Crystal, Symmetry, Case, Theory, Remark, Result
KRbAgAlF6, F-43m, "neutral silver monovacancy (VAg), 40-site supercell, all Δμ = 0 relative to the elemental phases", GGA-PBE, doubtful: it includes the strain energy of another functional's geometry, formation energy 0.34 eV
CaZrCo4Si4, C2/m, -, GGA-PBEsol, -, formation energy -0.77 eV per atom
Si4Ge3Sn, P1, "neutral Ge vacancy (next to 2 Ge and 2 Si), 32-atom cell", GGA-PBE, doubtful: a label or description may not fit the structure that was computed, mean outward shift of the defect site's first shell of neighbours -0.639 Å; largest shift of a host atom 2.224 Å
SnGeSi, C2/m, -, GGA-PBEsol, doubtful: the gap is so narrow that the bands may be crossed or inverted, calculated smallest direct gap 0.072 eV
lonsdaleite (C), P63/mmc, "(0001) slab, film thickness: 12.5 Å, termination: H", HSE06@PBE, -, ionization potential 3.70 eV
Al2CS (11-20), R-3m, 6.4 Å thick film, rev-vdW-DF2, -, surface energy 1.67 J/m²
W2S3Se, Pmc21, "sheet, 2 layers", HSEsol, doubtful, ionization potential 6.01 eV
CaHfS3, R32, -, PET-MAD-S 1.6+D3(BJ) (machine-learned potential), -, volume 23.1 Å³ per atom
BeMgO2 (11-20), P3m1, 4.5 Å thick film, GGA-PBE, -, mean distance to the nearest neighbour 1.666 Å; distance between the film's outermost nuclei 3.224 Å; shortest distance between two atoms 1.534 Å
Li3NbTe4, P-43m, -, GGA-PBE, -, highest zone-centre vibration of the computed cell 361.0 cm⁻¹; Poisson's ratio (Hill average) 0.265
Hf2Zr2N3, R3m, "neutral nitrogen monovacancy (VN) (next to 6 Zr), 28-site supercell, all Δμ = 0 relative to the elemental phases", GGA-PBE, -, formation energy 3.59 eV
AlB3P2As2, R3m, -, DFT-LDA, -, bulk modulus 128 GPa